First-principles data

Compound	System	Theory	Remark	Fermi level above the monoclinic ZrO₂ VBM at which charge states -1 and -2 have equal formation energy [eV]
O vacancy near the interface of monoclinic ZrO₂ with its (001) face on amorphous SiO₂	5.9 Å into the monoclinic ZrO2 from interface 1, at a site bonded to 3 Zr	TASK	one site in one model; one charge is only metastable; the same calculation in HSE06 missed its lab check	4.92